DFT results

Within PBE, SmNdFe17 in R3m, rhombohedral is found to have an E_f of 0.03 eV/atom. Within WC, L12 AgAu3 in Pm-3m, cubic is found to have an E_f of -0.05 eV/atom.